First-principles data

Formula	Space group	System	Functional	one-dimensional root-mean-square displacement of tellurium at 298 K from dispersion-corrected r2SCAN [Å]
rhombohedral HgGaSbTe	R3m	-	r2SCAN+rVV10, harmonic	0.1432
tetragonal In4GeSb2Te	I-42m	-	r2SCAN+rVV10, harmonic	0.1141
tetragonal AgGaTe2	I-42d	-	r2SCAN+rVV10, harmonic	0.1249
hexagonal Sc4SiTe3	P63/mmc	element: Te	r2SCAN+rVV10, harmonic	0.0827
orthorhombic Sc3SbTe2	Immm	-	r2SCAN+rVV10, harmonic	0.092
cubic RuTeSe	P213	-	r2SCAN+rVV10, harmonic	0.0574
monoclinic Tb3Sb2Te	C2/c	-	r2SCAN+rVV10, harmonic	0.0876
chalcopyrite LiGaTe2	I-42d	-	r2SCAN+rVV10, harmonic	0.1289
tetragonal Y5SbTe4	I4/mmm	-	r2SCAN+rVV10, harmonic	0.1027
rhombohedral Sc2SbTe	R-3m	element: Te	r2SCAN+rVV10, harmonic	0.09
tetragonal Sc5SiTe4	I4/m	-	r2SCAN+rVV10, harmonic	0.0884
Er3GaTe2	Immm	-	r2SCAN+rVV10, harmonic	0.0839
Zn4TeSe3	R3m	-	r2SCAN+rVV10, harmonic	0.1034